Ca2Ge2As3P [C2] was studied in r²SCANh, where its static k value equals 22.5. Ba3Ga2As4 [Pnma] was studied in HSEsol, where its static k value equals 19.9. Ba(N3)Cl [P21/m] was studied in r²SCANh, where its static k value equals 7.6. Within r²SCAN+U, with HSE06's ε∞, ZnCo3Fe8O16 [P1] is found to have a static k value of 13.8.